DFT results

Within r²SCAN, Mg2Rh2PdSn4 (space group P3m1) is found to have a formation energy of -0.47 eV/atom.
Within r²SCAN, Ni2AlSi3 (space group Pn-3m) is found to have a formation energy of -0.47 eV/atom.
Within r²SCAN, BaSrAl6 (space group Pmm2) is found to have a formation energy of -0.26 eV/atom.
Ba3CaTe2S3 (space group P63/mcm) was studied in r²SCAN, where its formation energy equals -2.02 eV/atom.
CaCo2Al4Si3 (space group P-3m1) was studied in r²SCAN, where its formation energy equals -0.38 eV/atom.
Within r²SCAN, BaEuF4 (space group R-3m) is found to have a formation energy of -4.12 eV/atom.
Within r²SCAN, Zr10Sn3Si3 (space group P-62m) is found to have a formation energy of -0.70 eV/atom.
Within GGA-PBE, NbCuGa2 (space group P4/mmm) is found to have a formation energy of -0.28 eV/atom.